DFT results

formula & space group & functional & result \\
\hline
tetragonal Cs2PdI6 & I4/mmm & r2SCAN+rVV10 & field gradient Vzz (Cs) 3.22 ×10²¹ V/m²; field gradient's asymmetry (Cs) 0.00; quadrupole coupling size (Cs) 0.267 MHz; highest NQR line (Cs) 0.057 MHz \\
ordered MgTe$_{0.75}$Se$_{0.25}$ & #115 & r2SCAN+rVV10 & electron mass (in the ab plane) 0.26 m_e; electron mass (along c) 0.26 m_e \\